Task: estimate the DFT (PBEsol) result for MgSc$_2$Ir (space group P4/mmm) (cell parameters taken from MgSc$_2$Ni) (remark: doubtful).
Answer: phonon-limited resistivity at 300 K 50.6 μΩ cm

Q: What does DFT (PBEsol) give for Zr2CN (space group Pmma)?
A: The phonon-limited resistivity at 300 K is 31.3 μΩ cm.

Task: estimate the DFT (PBEsol) result for RuNi (space group P4/nmm).
Answer: phonon-limited resistivity at 300 K 9.7 μΩ cm

Q: What does r2SCAN meta-GGA give for W2IrPt (space group Pmmm)?
A: The phonon-limited resistivity at 300 K is 19.8 μΩ cm.

Q: What does DFT (PBEsol) give for MgZrRuRh (space group F$\bar{4}$3m)?
A: The phonon-limited resistivity at 300 K is 10.5 μΩ cm.

Q: What does DFT (PBEsol) give for VW (space group Pm$\bar{3}$m)?
A: The phonon-limited resistivity at 300 K is 6.3 μΩ cm.

Task: estimate the DFT (PBEsol) result for BaCaCuAg (space group Amm2).
Answer: phonon-limited resistivity at 300 K 25.4 μΩ cm

Task: estimate the DFT (PBEsol) result for ZrTi$_3$C$_4$ (space group Cmmm).
Answer: phonon-limited resistivity at 300 K 15.7 μΩ cm

Task: estimate the r2SCAN meta-GGA result for Rh$_2$ZnSi (space group P4/mmm) (cell parameters taken from Rh$_2$ZnAl).
Answer: phonon-limited resistivity at 300 K 15.6 μΩ cm

Q: What does r2SCAN meta-GGA give for Au$_4$CuGa (space group Cmmm)?
A: The phonon-limited resistivity at 300 K is 14.4 μΩ cm.

Q: What does r2SCAN meta-GGA give for Ti$_2$C (space group Cmcm) (cell parameters taken from Ti$_2$O)?
A: The phonon-limited resistivity at 300 K is 23.2 μΩ cm.

Task: estimate the r2SCAN meta-GGA result for Hf2NbPt (space group Fm-3m).
Answer: phonon-limited resistivity at 300 K 34.2 μΩ cm

Q: What does r2SCAN meta-GGA give for Ta4GaSi (space group I422)?
A: The phonon-limited resistivity at 300 K is 40.8 μΩ cm.

Q: What does r2SCAN meta-GGA give for TiWCu$_2$Ge$_4$ (space group P4mm) (remark: doubtful)?
A: The phonon-limited resistivity at 300 K is 129.8 μΩ cm.

Task: estimate the DFT (PBEsol) result for SrCa$_4$Mg (space group P4/mmm).
Answer: phonon-limited resistivity at 300 K 22.7 μΩ cm

Task: estimate the r2SCAN meta-GGA result for V$_3$Cu$_4$ (space group P6/mmm).
Answer: phonon-limited resistivity at 300 K 43.8 μΩ cm

Q: What does r2SCAN meta-GGA give for PtCuGa$_4$ (space group P4/mmm)?
A: The phonon-limited resistivity at 300 K is 10.5 μΩ cm.

Task: estimate the r2SCAN meta-GGA result for Hf$_3$C$_2$N (space group P$\bar{3}$m1).
Answer: phonon-limited resistivity at 300 K 10.2 μΩ cm

Task: estimate the r2SCAN meta-GGA result for Ru$_7$Ir (space group Cmm2).
Answer: phonon-limited resistivity at 300 K 7.6 μΩ cm

Task: estimate the DFT (PBEsol) result for PtZn$_3$ (space group I4/mmm).
Answer: phonon-limited resistivity at 300 K 9.7 μΩ cm

Q: What does DFT (PBEsol) give for Zr$_4$AuAlN$_2$ (space group P$\bar{6}$m2)?
A: The phonon-limited resistivity at 300 K is 51.4 μΩ cm.

Task: estimate the DFT (PBEsol) result for TiTa$_2$Mo$_3$ (space group Cmm2).
Answer: phonon-limited resistivity at 300 K 23.7 μΩ cm

Q: What does DFT (PBEsol) give for Pt2PdGa (space group P4/mmm)?
A: The phonon-limited resistivity at 300 K is 5.1 μΩ cm.

Task: estimate the r2SCAN meta-GGA result for CaCu$_2$GaGe (space group I4mm).
Answer: phonon-limited resistivity at 300 K 16.8 μΩ cm